Simulation summary

With HISS, we obtain for O interstitial in amorphous Ga-Zn-O (Ga:Zn = 1:5) (at a site where it rests at charge 0 as a peroxide ion, with O bonded to Zn at 1.97 Å, Zn at 2.26 Å, Zn at 2.31 Å, Zn at 2.35 Å, and O bonded to Zn at 2.01 Å, Zn at 2.16 Å) (remark: a learned potential made the glass; not checked against measurements, and a related check on crystals missed; one site in one model) a transition level below conduction band (0/-2) of 1.38 eV and a transition level above valence band (0/-2) of 2.03 eV.

Calculations on interstitial O in a-InGaZnO4 cooled at a rate of 3 K ps⁻¹ (at a site where it rests at charge 0 as a peroxide ion, with O bonded to Ga at 1.93 Å, Ga at 1.94 Å, and O bonded to In at 2.25 Å, Zn at 2.38 Å) with HSE06 (relaxed in HSE06) (remark: a learned potential made the glass; not checked against measurements, and a related check on crystals missed; one site in one model) yield a transition level below conduction band (0/-1) of 0.55 eV, a transition level below conduction band (-1/-2) of 1.10 eV, a transition level above valence band (0/-2) of 1.77 eV, a transition level above valence band (0/-1) of 2.05 eV and a transition level above valence band (-1/-2) of 1.50 eV.

Calculations on the N_O defect in a-In-Zn-O (In/Zn = 1/3) (at an O site originally bonded to Zn at 1.99 Å, Zn at 2.02 Å, In at 2.13 Å, In at 2.30 Å) with HSE06 (remark: a learned potential made the glass; not checked against measurements, and a related check on crystals missed; a single hole may be bound too weakly; one site in one model) yield a transition level below conduction band (+1/0) of 1.13 eV, a transition level below conduction band (0/-1) of 1.17 eV, a transition level above valence band (+1/0) of 1.01 eV and a transition level above valence band (0/-1) of 0.97 eV.

Calculations on the F_O defect in a-Ga-Zn-O (Ga/Zn = 2/1) (at an O site originally bonded to Zn at 1.93 Å, Ga at 1.93 Å, Ga at 1.95 Å, Zn at 2.08 Å) with r2SCAN (remark: a learned potential made the glass; not checked against measurements; one site in one model; may include the glass's own relaxation) yield a transition level below conduction band (+1/-1) of -0.42 eV.

With HISS, we obtain for interstitial O in amorphous In-Zn oxide (In:Zn = 2:1) (at a site where it rests at charge 0 as a peroxide ion, with O bonded to In at 2.21 Å, In at 2.27 Å, In at 2.27 Å, and O bonded to In at 2.09 Å, In at 2.36 Å, In at 2.64 Å) (remark: a learned potential made the glass; not checked against measurements, and a related check on crystals missed; a single hole may be bound too weakly; one site in one model) a transition level below conduction band (0/-1) of 0.60 eV, a transition level below conduction band (-1/-2) of 1.63 eV, a transition level above valence band (0/-1) of 2.24 eV and a transition level above valence band (-1/-2) of 1.21 eV.

Calculations on H_i in a-In-Ga-Zn-O (In:Ga:Zn = 1:1:2) (162-atom sample no. 7) with HISS (remark: a learned potential made the glass; not checked against measurements; corrected for the glass's own relaxation) yield a transition level below conduction band (+1/-1, between each charge's most stable site, counting only the hydride at -1) of -0.38 eV and a transition level below conduction band (+1/-1, between each charge's most stable site) of -0.18 eV.

Calculations on a self-trapped-hole peroxide center with net charge +2 in amorphous Ga-Zn mixed oxide ([Ga]:[Zn] = 5:1) (on atoms within a few Å of an O site at the top of the valence band, originally bonded to Ga at 1.90 Å, Ga at 1.90 Å, Zn at 2.07 Å, Ga at 2.29 Å) with HSE06 (remark: a learned potential made the glass; not checked against measurements, and a related check on crystals missed; one site in one model) yield a transition level below conduction band (+2/0) of 2.45 eV and a transition level above valence band (+2/0) of 1.05 eV.

With r2SCAN, we obtain for O interstitial in amorphous In-Ga-O (In:Ga = 1:2) (at a site where it rests at charge 0 as a peroxide ion, with O bonded to Ga at 1.95 Å, In at 2.20 Å, and O bonded to Ga at 2.02 Å, In at 2.17 Å) (remark: a learned potential made the glass; not checked against measurements, and a related check on crystals missed; a single hole may be bound too weakly; one site in one model) a transition level below conduction band (0/-1) of 0.78 eV, a transition level below conduction band (-1/-2) of 0.92 eV, a transition level above valence band (0/-1) of 1.04 eV and a transition level above valence band (-1/-2) of 0.91 eV.

Calculations on the N_O defect in a-In-Ga-O (In/Ga = 2/1) (at an O site originally bonded to Ga at 1.87 Å, Ga at 1.89 Å, In at 2.41 Å, In at 2.47 Å) with DD-PBE0 (remark: a learned potential made the glass; not checked against measurements, and a related check on crystals missed; a single hole may be bound too weakly; one site in one model; a lower form of another sort isn't counted) yield a transition level below conduction band (+1/0) of 1.41 eV, a transition level below conduction band (0/-1) of 1.88 eV, a transition level above valence band (+1/0) of 1.76 eV and a transition level above valence band (0/-1) of 1.29 eV.

With rev-vdW-DF2, we obtain for Ag adatom on free-standing monolayer h-BN (remark: the conduction band edge is a weakly bound state; such values missed their lab check) a transition level below conduction band (+1/0) of 4.24 eV and a transition level below conduction band (0/-1) of 0.74 eV.

Calculations on O interstitial in amorphous In-Ga-O (In:Ga = 1:1) (at a site where it rests at charge 0 as a peroxide ion, with O bonded to Ga at 1.91 Å, In at 2.34 Å, and O bonded to In at 2.13 Å, In at 2.28 Å) with HISS (remark: a learned potential made the glass; not checked against measurements, and a related check on crystals missed; a single hole may be bound too weakly; one site in one model; includes a lasting rearrangement of the glass) yield a transition level below conduction band (0/-1) of 1.36 eV, a transition level below conduction band (-1/-2) of 1.99 eV, a transition level above valence band (0/-1) of 2.43 eV and a transition level above valence band (-1/-2) of 1.80 eV.

With DD-PBE0, we obtain for N on O's site in amorphous In-Ga-Zn oxide (In:Ga:Zn = 5:1:3) (mean over sites) (remark: a learned potential made the glass; not checked against measurements, and a related check on crystals missed; a single hole may be bound too weakly) a transition level below conduction band (+1/0) of 0.85 eV, a transition level below conduction band (0/-1) of 0.86 eV, a transition level above valence band (+1/0) of 1.99 eV and a transition level above valence band (0/-1) of 1.98 eV.

With HSE06, we obtain for an O vacancy in amorphous In-Ga-Zn oxide (In:Ga:Zn = 5:1:6) (162-atom sample no. 5) (remark: a learned potential made the glass; not checked against measurements; the RPA puts such levels lower in energy) a transition level below conduction band (+2/0, between each charge's most stable site) of -0.34 eV.

With HSE06, we obtain for interstitial O in amorphous In-Ga oxide (In:Ga = 1:5) (at a site where it rests at charge 0 as a peroxide ion, with O bonded to Ga at 1.85 Å, Ga at 2.34 Å, and O bonded to Ga at 1.96 Å, In at 2.18 Å) (remark: a learned potential made the glass; not checked against measurements, and a related check on crystals missed; a single hole may be bound too weakly; one site in one model; includes a lasting rearrangement of the glass) a transition level below conduction band (0/-1) of 1.18 eV, a transition level below conduction band (-1/-2) of 1.81 eV, a transition level above valence band (0/-1) of 2.09 eV and a transition level above valence band (-1/-2) of 1.45 eV.

With r2SCAN, we obtain for H_i in a-In-Ga-Zn-O (In:Ga:Zn = 1:2:1) (171-atom sample no. 7) (remark: a learned potential made the glass; not checked against measurements; the RPA puts such levels lower in energy) a transition level below conduction band (+1/-1, between each charge's most stable site, counting only the hydride at -1) of -0.73 eV and a transition level below conduction band (+1/-1, between each charge's most stable site) of -0.73 eV.

Calculations on the self-trapped-hole peroxide state (q = +2) in amorphous In2O3 (mean over sites at the top of the valence band) with DD-PBE0 (remark: a learned potential made the glass; not checked against measurements, and a related check on crystals missed) yield a transition level below conduction band (+2/0) of 1.30 eV and a transition level above valence band (+2/0) of 1.31 eV.